First-principles data

Crystal & System & Method & Remark & Result \\
\hline
gaseous ZnMe(CF3) & name: methyl(trifluoromethyl)zinc & G0W0@ωB97X-D3(BJ)//ωB97X-D3(BJ) & not checked against measurements & binding energy of occupied level 2 counted down from the HOMO, degenerate levels counted once 12.2 eV; binding energy of occupied level 3 counted down from the HOMO, degenerate levels counted once 14.2 eV; binding energy of occupied level 4 counted down from the HOMO, degenerate levels counted once 14.6 eV; binding energy of occupied level 5 counted down from the HOMO, degenerate levels counted once 15.1 eV; binding energy of occupied level 6 counted down from the HOMO, degenerate levels counted once 16.2 eV; binding energy of occupied level 7 counted down from the HOMO, degenerate levels counted once 17.3 eV \\
gaseous GaCl2(hfac) & name: dichloro(hexafluoroacetylacetonato)gallium & G0W0@ωB97X-D3(BJ)//ωB97X-D3(BJ) & not checked against measurements & binding energy of occupied level 2 counted down from the HOMO, degenerate levels counted once 11.9 eV; binding energy of occupied level 3 counted down from the HOMO, degenerate levels counted once 12.1 eV; binding energy of occupied level 4 counted down from the HOMO, degenerate levels counted once 12.2 eV; binding energy of occupied level 5 counted down from the HOMO, degenerate levels counted once 12.6 eV; binding energy of occupied level 6 counted down from the HOMO, degenerate levels counted once 13.3 eV; binding energy of occupied level 7 counted down from the HOMO, degenerate levels counted once 13.7 eV \\
gaseous SnCl3(OH) & name: trichloro(hydroxo)tin & G0W0@ωB97X-D3(BJ)//ωB97X-D3(BJ) & not checked against measurements & binding energy of occupied level 2 counted down from the HOMO, degenerate levels counted once 12.5 eV; binding energy of occupied level 3 counted down from the HOMO, degenerate levels counted once 12.5 eV; binding energy of occupied level 4 counted down from the HOMO, degenerate levels counted once 12.8 eV; binding energy of occupied level 5 counted down from the HOMO, degenerate levels counted once 12.8 eV; binding energy of occupied level 6 counted down from the HOMO, degenerate levels counted once 13.7 eV; binding energy of occupied level 7 counted down from the HOMO, degenerate levels counted once 14.4 eV \\
gaseous [LiCl]2 & name: lithium chloride dimer & G0W0@ωB97X-D3(BJ)//ωB97X-D3(BJ) & not checked against measurements & binding energy of occupied level 2 counted down from the HOMO, degenerate levels counted once 11.1 eV; binding energy of occupied level 3 counted down from the HOMO, degenerate levels counted once 11.3 eV; binding energy of occupied level 4 counted down from the HOMO, degenerate levels counted once 11.5 eV; binding energy of occupied level 5 counted down from the HOMO, degenerate levels counted once 12.2 eV; binding energy of occupied level 6 counted down from the HOMO, degenerate levels counted once 23.5 eV \\
gaseous SnH2(OH)2 & name: dihydridodihydroxotin & G0W0@ωB97X-D3(BJ)//ωB97X-D3(BJ) & not checked against measurements & binding energy of occupied level 2 counted down from the HOMO, degenerate levels counted once 11.6 eV; binding energy of occupied level 3 counted down from the HOMO, degenerate levels counted once 11.9 eV; binding energy of occupied level 4 counted down from the HOMO, degenerate levels counted once 12.9 eV; binding energy of occupied level 5 counted down from the HOMO, degenerate levels counted once 13.1 eV; binding energy of occupied level 6 counted down from the HOMO, degenerate levels counted once 14.9 eV; binding energy of occupied level 7 counted down from the HOMO, degenerate levels counted once 16.5 eV \\
gaseous SnH3(SiH3) & name: trihydrido(silyl)tin & G0W0@ωB97X-D3(BJ)//ωB97X-D3(BJ) & not checked against measurements & binding energy of occupied level 2 counted down from the HOMO, degenerate levels counted once 11.7 eV; binding energy of occupied level 3 counted down from the HOMO, degenerate levels counted once 12.9 eV; binding energy of occupied level 4 counted down from the HOMO, degenerate levels counted once 16.6 eV; binding energy of occupied level 5 counted down from the HOMO, degenerate levels counted once 18.4 eV \\
gaseous GaCl3(OH2) & name: aquatrichlorogallium & G0W0@ωB97X-D3(BJ)//ωB97X-D3(BJ) & not checked against measurements & binding energy of occupied level 2 counted down from the HOMO, degenerate levels counted once 11.9 eV; binding energy of occupied level 3 counted down from the HOMO, degenerate levels counted once 12.2 eV; binding energy of occupied level 4 counted down from the HOMO, degenerate levels counted once 13.3 eV; binding energy of occupied level 5 counted down from the HOMO, degenerate levels counted once 14.8 eV; binding energy of occupied level 6 counted down from the HOMO, degenerate levels counted once 16.2 eV; binding energy of occupied level 7 counted down from the HOMO, degenerate levels counted once 18.3 eV \\
gaseous GaMe2(NEt2) & name: (diethylamido)dimethylgallium & G0W0@ωB97X-D3(BJ)//ωB97X-D3(BJ) & not checked against measurements & binding energy of occupied level 2 counted down from the HOMO, degenerate levels counted once 9.9 eV; binding energy of occupied level 3 counted down from the HOMO, degenerate levels counted once 10.4 eV; binding energy of occupied level 4 counted down from the HOMO, degenerate levels counted once 12.1 eV; binding energy of occupied level 5 counted down from the HOMO, degenerate levels counted once 12.4 eV; binding energy of occupied level 6 counted down from the HOMO, degenerate levels counted once 12.9 eV; binding energy of occupied level 7 counted down from the HOMO, degenerate levels counted once 13.7 eV \\